Calculated properties

crystal & symmetry & case & method & remark & conduction band minimum below the vacuum level [eV] \\
\hline
(110) tetragonal CuBaAs surface & I4$_1$md & thickness t = 6.2 Å & r2SCAN meta-GGA & - & 2.27 \\
V$_3$PO$_7$ & - & thin (11$\bar{2}$0)-oriented layer, about 8 Å thick, orientation given in the ordered crystal's axes, with titanium in place of the outermost vanadium & r2SCAN meta-GGA & - & 5.52 \\
monoclinic Sn$_3$Zr$_2$S$_7$Se$_3$ & Cm & two-dimensional (2D) nanosheet, layer count 2 & DFT-LDA & - & 5.63 \\
MoWS$_2$Se$_2$ & - & N dopant on a S site (N$_\text{S}$) (next to 2 Mo and 1 W) in a sheet, site fraction 1/12 & vdW-DF-cx & doubtful & 5.00 \\